DFT results

compound	symmetry	system	method	remark	formation energy [eV]
Ir4Ga3Al	P4/mmm	neutral Ir-on-Ga antisite (site 1 of 2), 32-atom cell, from the pure elements	MACE-MPA-0 (machine-learned potential)	-	2.10
SiSn	Pmm2	neutral O interstitial, 24-atom cell, Si-rich	optB86b-vdW	doubtful: it includes the strain energy of another functional's geometry	-3.47
AgCuGa	#187	neutral B at an interstitial site (B_i), 36-atom cell, from the pure elements	PBEsol	-	2.28
Cr4TaTi	#216	neutral Ti vacancy (V_Ti), 24-atom cell, from the pure elements	LAK	doubtful: it includes the strain energy of another functional's geometry	5.28